Computed values

ordered Hf0.25Zr0.75Al2 (P3m1) | r²SCAN | plasma frequency: 1.95 eV | Fermi-surface rms average of v_F: 2.76 ×10⁵ m/s | figure of merit ρ_0λ: 42.1 ×10⁻¹⁶ Ω m² | smallest intraband plasma frequency: 1.89 eV | largest principal plasma frequency: 2.08 eV | best-axis ρλ: 41.5 ×10⁻¹⁶ Ω m²
Mn2Fe7 (P-3m1) | r²SCAN | density of electronic states at ε_F: 0.77 per eV per atom
Sr2Ni3Ge2 (Pmma) | r²SCAN | CIELAB lightness L*: 76 | color coordinate a*: -1 | b*: 3 | C* (CIELAB color): 3
AlSb2O6 (P321) | r²SCAN | density of electronic states at ε_F: 0.17 per eV per atom
Sr2Mg(BO3)2 (R-3m) | r²SCAN | per-atom electron population of the occupied B(2p) states: 1.0 | normalized first moment of the occupied B 2p projected density of states about the VBM: -4.54 eV | per-atom electron population of the occupied O(2p) states: 5.2 | normalized first moment of the occupied O 2p projected density of states about the VBM: -2.79 eV
Cm2SCl4 (C2/c) | r²SCAN | Cm spin moment magnitude (with SOC): 6.55 μ_B
SrIr5Zn7 (Imm2) | r²SCAN | plasma frequency: 2.61 eV | Fermi-surface rms average of v_F: 3.01 ×10⁵ m/s | figure of merit ρ_0λ: 25.3 ×10⁻¹⁶ Ω m² | smallest intraband plasma frequency: 1.90 eV | largest principal plasma frequency: 3.54 eV | best-axis ρλ: 15.9 ×10⁻¹⁶ Ω m²
DyRu2SiC (Cmcm) | r²SCAN | density of electronic states at ε_F: 0.45 per eV per atom
WNi14Al (P4/mmm) | r²SCAN | volume per atom: 11 Å³ per atom
Tl3Pb2NbS6 (C2/m) | r2SCAN+rVV10 | enthalpy of formation: -0.7 eV atom⁻¹
NiTcO2 (C2/m) | r2SCAN+U | on-site magnetic moment m_Ni: 1.22 μ_B | on-site magnetic moment m_Tc: -0.07 μ_B
LaYIn (I4mm) | r²SCAN | enthalpy of formation: -0.4 eV atom⁻¹